We ran r2SCAN+rVV10 on TlCNO (Ima2, orthorhombic) and found that its energy of formation is 0.21 eV/atom.